First-principles data

1. Br-doped In2O3 (Ia-3, 4.17% of O sites substituted, 1.9×10²¹ cm⁻³), periodic array of neutral dopants, at the undoped r2SCAN lattice, no spin-orbit coupling: r²SCAN (remark: the same calculation in HSE06 missed its lab check) calculated energy gap change of the dopant-free host with an equal number of excess electrons in a homogeneous neutralizing background -0.041 eV, optical bandgap increase of the undoped host with as many excess electrons in a homogeneous neutralizing background 1.685 eV, electron optical mass in the jellium-doped pure host at equal carrier density 0.462 m_e, bare free-carrier plasmon energy of the impurity-free host with the same number of added electrons in jellium 2.39 eV
2. heavily In-doped Si3Ge (P-4m2) with 3.12% substitution on the Ge sublattice (3.8×10²⁰ cm⁻³), ordered alloy, periodic array of neutral dopants, at the undoped r2SCAN lattice, no spin-orbit coupling: r²SCAN (remark: the same calculation in HSE06 missed its lab check) calculated band gap change of the undoped host at the same hole concentration in a jellium background 0.008 eV, optical effective mass m*_opt of the dopant-free host with as many holes and a uniform neutralizing background 0.324 m_e, bare plasma energy of the undoped host with the same number of holes in jellium 1.27 eV
3. wurtzite CdS (P63mc) with Br on 2.78% of the S sites (5.5×10²⁰ cm⁻³), periodic array of neutral dopants, at the undoped r2SCAN+rVV10 lattice, no spin-orbit coupling: HSE06 on r²SCAN geometries (remark: this method missed its lab check) calculated energy gap change of the dopant-free host with an equal number of excess electrons in a homogeneous neutralizing background -0.070 eV, optical bandgap increase of the undoped host with as many excess electrons in a homogeneous neutralizing background 1.053 eV, electron optical mass in the jellium-doped pure host at equal carrier density 0.354 m_e, bare free-carrier plasmon energy of the impurity-free host with the same number of added electrons in jellium 1.47 eV
4. H_O-doped MgZnO2 (Pmc2_1, 1.56% of O sites, 6.6×10^20 cm^-3), ordered alloy, periodic array of neutral dopants, site beside 2 Mg and 2 Zn, at the undoped r2SCAN lattice, site symmetry m, no spin-orbit coupling: TASK on r²SCAN geometries (remark: the same calculation in HSE06 missed its lab check; another form is close in energy, and other methods may prefer it) calculated energy gap change of the dopant-free host with an equal number of excess electrons in a homogeneous neutralizing background -0.048 eV, optical bandgap increase of the undoped host with as many excess electrons in a homogeneous neutralizing background 0.652 eV, electron optical mass in the jellium-doped pure host at equal carrier density 0.456 m_e, bare free-carrier plasmon energy of the impurity-free host with the same number of added electrons in jellium 1.41 eV
5. sulfur-doped InSb (F-43m) with a dopant concentration of 4.5×10²⁰ atoms/cm³ (3.12% of the antimony replaced), periodic array of neutral dopants, at the undoped r2SCAN+rVV10 lattice, no spin-orbit coupling: r²SCAN (remark: the same calculation in HSE06 missed its lab check) calculated energy gap change of the dopant-free host with an equal number of excess electrons in a homogeneous neutralizing background -0.002 eV
6. thallium-doped SiGe (F-43m) with a dopant concentration of 3.7×10²⁰ atoms/cm³ (1.56% of the silicon replaced), ordered alloy, periodic array of neutral dopants, at the undoped r2SCAN lattice, no spin-orbit coupling: r²SCAN (remark: the same calculation in HSE06 missed its lab check) calculated band gap change of the undoped host at the same hole concentration in a jellium background 0.008 eV, optical effective mass m*_opt of the dopant-free host with as many holes and a uniform neutralizing background 0.299 m_e, bare plasma energy of the undoped host with the same number of holes in jellium 1.30 eV
7. GaSb (F-43m) with Ca on 3.12% of the Ga sites (5.5×10²⁰ cm⁻³), periodic array of neutral dopants, at the undoped r2SCAN+rVV10 lattice, site symmetry 3m, no spin-orbit coupling: LAK on r²SCAN geometries (remark: the same calculation in HSE06 missed its lab check; another form is close in energy, and other methods may prefer it) calculated band gap change of the undoped host at the same hole concentration in a jellium background -0.005 eV, blue shift of the absorption edge of the undoped host at the same hole concentration in jellium 0.466 eV, optical effective mass m*_opt of the dopant-free host with as many holes and a uniform neutralizing background 0.326 m_e, bare plasma energy of the undoped host with the same number of holes in jellium 1.52 eV
8. GaP (F-43m) with a substitutional tin concentration of 1.5×10²¹ cm⁻³ (6.25% of the gallium sublattice), periodic array of neutral dopants, at the undoped r2SCAN lattice, no spin-orbit coupling: r²SCAN (remark: the same calculation in HSE06 missed its lab check) calculated energy gap change of the dopant-free host with an equal number of excess electrons in a homogeneous neutralizing background -0.019 eV